{"compound": "Zn2Ca2SiGe", "space_group": "No. 187", "method": "LDA", "electronic DOS in a window of about ±0.2 eV centered on the Fermi energy [states/eV per atom]": 0.264}